First-principles data

Calculations on the reaction Y-O-H* + ZrCl4 → Y-O-ZrCl3* + HCl (next cycle's ligand exchange; following O-H* + YCp3 → O-Y(C5H5)2* + CpH and then O-Y(C5H5)2* + H2O → O-Y(C5H5)(OH)* + CpH and then O-Y(C5H5)(OH)* + H2O → O-Y(OH)2* + CpH; the grafted Y is bonded to three O and one OH of the surface) on α-cristobalite SiO₂(101) with a single-silanol surface concentration of 4.9 × 10¹⁴ cm⁻² (slab area 1.63 nm² per cell) with transition-state theory on r²SCAN+rVV10 (remark: this method missed its lab check on barriers; a surface group had already gained or lost an atom, unlike in the equation; the products lie above the transition state; the starting fragment isn't quite the equation's) yield a common logarithm of the rate coefficient in s⁻¹ for reaction from the adsorbed state at T = 100 °C of -2.7, a common logarithm of the rate coefficient in s⁻¹ for reaction from the adsorbed state at T = 200 °C of 0.5, a common logarithm of the rate coefficient in s⁻¹ for reaction from the adsorbed state at T = 300 °C of 2.6 and a common logarithm of the rate coefficient in s⁻¹ for reaction from the adsorbed state at T = 400 °C of 4.0.
Calculations on the reaction Ga-N-H* + TiCl4 → Ga-N-TiCl3* + HCl (next cycle's ligand exchange; following N-H* + GaMe3 → N-GaMe2* + CH4 and then N-GaMe2* + NH3 → N-GaMe(NH2)* + CH4 and then N-GaMe(NH2)* + NH3 → N-Ga(NH2)2* + CH4; the grafted Ga is bonded to one N and one NH2 of the surface) on β-Si3N4(0001) with 6.0 NH2 and 6.0 NH per nm² (1.50 nm² cell) with transition-state theory on RPBE//r²SCAN+rVV10 (remark: r2SCAN+rVV10 missed its lab check on barriers; a higher saddle may lie on the way; the products lie above the transition state) yield a common logarithm of the rate coefficient in s⁻¹ for reaction from the adsorbed state at T = 100 °C of 0.7, a common logarithm of the rate coefficient in s⁻¹ for reaction from the adsorbed state at T = 200 °C of 3.2, a common logarithm of the rate coefficient in s⁻¹ for reaction from the adsorbed state at T = 300 °C of 4.8 and a common logarithm of the rate coefficient in s⁻¹ for reaction from the adsorbed state at T = 400 °C of 5.9.